r2SCAN+SOC gives the (001) surface of NiWO4 (space group P21/c) (5.0 Å film) a surface formation energy of 0.97 J/m2.
LDA (VWN) predicts that the Zr2MoAu (110) surface (space group P4/mmm, No. 123) (9.6 Å slab) (remark: doubtful: it includes the strain energy of another functional's geometry) has a surface formation energy of 1.99 J/m2.
PET-MAD-S 1.6 (machine-learned potential) predicts that the LaZrCu (001) surface (space group Cmcm, No. 63) (7.4 Å slab) has a surface formation energy of 1.27 J/m2.
DFT (PBEsol) predicts that the BaSr2Pd2 (100) surface (space group Cmc2_1, No. 36) (4.5 Å slab) has a surface formation energy of 0.56 J/m2.
r2SCAN meta-GGA gives the (110) surface of Ni2GaSi (space group P4/mmm) (7.9 Å film) a surface formation energy of 1.10 J/m2.
r2SCAN meta-GGA gives the Nb6Mo5Al (001) surface (space group Immm, No. 71) (13.6 Å slab) a surface formation energy of 2.81 J/m2.
HSE12s predicts that the V2CoPd (110) surface (space group P4/mmm, No. 123) (7.4 Å slab) (remark: doubtful: it includes the strain energy of another functional's geometry) has a surface formation energy of 2.37 J/m2.
PBEsol+D3(BJ) predicts that the Sr5Se4Te (100) surface (space group I4/m, No. 87) (9.9 Å slab) (remark: doubtful: it includes the strain energy of another functional's geometry) has a surface formation energy of 0.81 J/m2.